ScInGa2O6 (P-3m1) was studied in HSEsol, where its computed min. direct gap equals 3.886 eV.

Within rev-vdW-DF2, PtSnVSe6 (P3m1) is found to have an a-axis lattice constant of 3.719 angstrom, a unit-cell edge length c of 16.93 angstrom, a crystallographic density Dx of 6.868 g/cm³, a mean nearest-neighbour distance of 2.596 angstrom, a shortest V–X distance (X in the first shell) of 2.551 angstrom and a distance from V to its farthest first-shell neighbor of 2.572 angstrom.